{"formula": "orthorhombic CaY2O4", "sg": "Pnma", "case": "absolute temperature 300 K", "xc": "r2SCAN meta-GGA", "heat-carrier mean free path (median) [nm]": 7.2, "median heat-carrier speed [km s⁻¹]": 3.0, "median lifetime of heat-carrying phonons [ps]": 2.1}
{"formula": "monoclinic Al2V2O7", "sg": "C2/c", "case": "absolute temperature 600 K", "xc": "r2SCAN+U", "heat-carrier mean free path (median) [nm]": 2.7, "median heat-carrier speed [km s⁻¹]": 3.0, "median lifetime of heat-carrying phonons [ps]": 0.94}